DFT-r2SCAN predicts that Ge2Bi2SeTe4 (Cm) has an energy of formation of -0.13 eV per atom.